Computed values

formula & symmetry & case & functional & result \\
\hline
ZrNbSe3Te & Pm & +3% biaxial strain in the (001) plane & r²SCAN+rVV10 & N(E) within ~0.4 eV of EF 0.563 states/eV per atom; E(ε) − E(0) 18.03 meV/atom; ⟨σ∥⟩ (tension positive) 3.538 GPa \\
Mo2S8Ti & C2/m, No. 12 & on the lattice of ZrMo2S8 & r²SCAN-L & N(E) within ~0.4 eV of EF 0.292 states/eV per atom \\
CdMnOS & Pmmn & spins parallel & OFR2 & N(E) within ~0.4 eV of EF 0.287 states/eV per atom; DOS spin polarization near EF 27.38 %; highest spin moment of any atom 4.037 μ_B \\
NaTe & P63/mmc, No. 194 & at 0.5 GPa & OFR2 & N(E) within ~0.4 eV of EF 0.417 states/eV per atom \\
CoPd6PtSi8 & Pm, No. 6 & on the lattice of CoPtNi6Si8 & r2SCAN meta-GGA & N(E) within ~0.4 eV of EF 0.198 states/eV per atom \\
Ni5Pt3 & R3m, No. 160 & no spin & r2SCAN meta-GGA & N(E) within ~0.4 eV of EF 1.945 states/eV per atom; E − E(FM start) 158.8 meV per Ni atom \\
V11Co & Immm & -1.2% uniaxial strain along [001] & DFT (PBEsol) & N(E) within ~0.4 eV of EF 1.250 states/eV per atom; E(ε) − E(0) 0.398 meV/atom; σ (uniaxial, tension positive) -1.255 GPa \\
In5La4O13 & Pbam, No. 55 & - & r²SCAN+D4 & N(E) within ~0.4 eV of EF 0.103 states/eV per atom \\
Cr3MnSe8 & R-3m, No. 166 & -4.5% biaxial strain in the (0001) plane, other dimensions held & r²SCAN-L & N(E) within ~0.4 eV of EF 0.473 states/eV per atom; DOS spin polarization near EF 64.81 %; highest spin moment of any atom 2.967 μ_B \\
Co3W & R-3m, No. 166 & - & v2-sregTM & N(E) within ~0.4 eV of EF 0.699 states/eV per atom; DOS spin polarization near EF -4.95 %; highest spin moment of any atom 0.515 μ_B \\
Al6PSb5 & Pmmm, No. 47 & at 4.5 GPa & r2SCAN meta-GGA & N(E) within ~0.4 eV of EF 0.428 states/eV per atom \\
tantalum disilicide (TaSi2) & Pnma, No. 62 & - & LAK & N(E) within ~0.4 eV of EF 0.342 states/eV per atom \\
MnPd4Sc5 & P4/mmm, No. 123 & spins alternating (110) planes & DFT (PBEsol) & N(E) within ~0.4 eV of EF 0.877 states/eV per atom \\
Ca3W2O7 & I4/mmm & - & r2SCAN meta-GGA & N(E) within ~0.4 eV of EF 0.345 states/eV per atom \\
Al2GeIn2MgSe8 & Cm, No. 8 & on the lattice of MgGeAl2In2S8 & DFT (PBEsol) & N(E) within ~0.4 eV of EF 0.131 states/eV per atom \\
SSe9Ti5 & P3m1, No. 156 & - & HLE17 & N(E) within ~0.4 eV of EF 0.380 states/eV per atom \\